Computed values

| Compound | Symmetry | Case | Theory | Result |
|---|---|---|---|---|
| Ru2Sc3Li | P4/mmm | - | r2SCAN | ρ 5.07 g/cm3; E_hull (compound itself excluded from the hull) 18 meV/atom; cohesive energy 4.83 eV per atom; D(EF) 0.48 per eV per atom |
| sulvanite Cu3NbTe4 | P-43m | temperature: 300 | Boltzmann equation in the hybrid HSE06 | average lattice thermal conductivity at room temperature from the Boltzmann transport equation (HSE06) 4.35 W/m·K; smallest eigenvalue of κ_lat (HSE06, phonon BTE, T = 300 K) 4.35 W/m·K; κL,max/κL,min at room temperature (HSE06, BTE) 1.00; HSE06-BTE average phonon linewidth normalized by frequency at room temperature 1.18 %; ratio of coherences' conductivity κC to total lattice thermal conductivity at room temperature (Boltzmann equation, HSE06) 1.13 % |
| ScPdSn | P-62c | (10-10) surface | r2SCAN | surface energy 1.27 J/m² |
| RbSH(001) surface | P21/m | - | r2SCAN | surface energy 0.11 J/m² |
| SnAgTe2 | P4/mmm | - | r2SCAN | enthalpy of formation -0.13 eV per atom |
| Pt4La3Ca3 | Amm2 | - | the Boltzmann equation for a metal (r2SCAN, scaled by Ziman's formula, with PBEsol's spin-orbit correction) | phonon contribution to the resistivity at 77 K from Ziman's formula with the r2SCAN functional and any spin-orbit coupling (SOC) correction 29.01 micro-ohm cm |
| Ag4Pd6Mg5Si16(311) surface | F-43m | - | r2SCAN | surface energy 0.91 J/m² |
| AlCoSc | Cmcm | - | r2SCAN | enthalpy of formation -0.45 eV per atom |
| Zr2HfC2 | C2/m | - | r2SCAN | elastic shear modulus 114 GPa; Young's modulus 279 GPa |
| Cr8Fe3MgO16 | P-4m2 | - | r2SCANh | volume per atom 10.4 Å³ per atom |
| defect chalcopyrite HgIn2Te4 | I-4 | - | r2SCAN+rVV10 | κph,a (300 K, r2SCAN BTE) 1.53 W/m·K; component of the lattice thermal conductivity tensor along b at room temperature (DFT-r2SCAN, BTE) 1.53 W/m·K; κL,c(300 K) from DFT (r2SCAN) + phonon BTE 1.45 W/m·K; MFP below which phonons contribute 50% of κ_lat at room temperature (r²SCAN, BTE) 54.5 nm; directionally averaged lattice thermal conductivity κl at room temperature for a monoisotopic composition (Peierls–Boltzmann equation, r2SCAN) 1.51 W/m·K; r2SCAN BTE 4ph share of heat-carrying phonon scattering at room temperature 17.4 % |
| CoOs | Pmma | - | r2SCAN+DMFT at 600 K with a fixed double counting | relative change in resistivity for a tenfold reduction in the assumed scattering rate 79 % |
| Ni5(SO3)4Br2 | P-1 | - | r2SCAN+U | net magnetic moment μ 0.00 μ_B/atom |
| InBi3Se6 | R3m | - | Boltzmann equation in r2SCAN+rVV10 | r2SCAN BTE coherent share of κ_lat at room temperature 17.13 %; r2SCAN Boltzmann-equation mean phonon linewidth relative to frequency at room temperature 5.36 %; κl,avg (300 K, phonon BTE, r2SCAN) 1.00 W/m·K |
| GdH2Cl | R-3m | - | HSE06 | calculated direct band gap 2.87 eV; calculated E_gap with SO coupling 2.54 eV |
| alpha-GaLiO2(10-14) surface | - | - | r2SCAN | surface energy 0.89 J/m² |